Computed values

r2SCAN with HSE06 band edges run on Bi12TiO20 [I23], Ti vacancy (remark: further charges may be stable) finished: ε(1+/4-) − Ev = 1.28 eV, Ec − ε(1+/4-) = 2.25 eV
r2SCAN+rVV10 run on Ba2BiInS5 [Cmc2_1, #36], (100) slab, Ba2BiInS5-terminated, with Ba2BiInS5 beneath, from the bulk band edges finished: E_vac − E_VBM = 5.1 eV
DFT-r2SCAN run on CaNiIn5 [P4/mmm, #123], (001) slab, CaIn-terminated, with 2 In beneath finished: WF = 3.1 eV
DFT-r2SCAN run on FeAl2 [Fddd], (001) surface, ending in FeAl2 over FeAl2 finished: WF = 4.4 eV